Simulation summary

Q: What does r2SCAN+rVV10 give for the diamond(100)-(2×1) surface with H on both atoms of every dimer, one each, following adsorption of 1.0 HCl per nm² (cell area 1.01 nm²) (remark: a rebuilt layer, which a real surface needn't reach)?
A: The q_Cl from Bader charge analysis, averaged over added Cl with 1 C in the first coordination shell is -0.33 e and the d(Cl-C), mean for added Cl bonded to 1 C is 1.822 Å.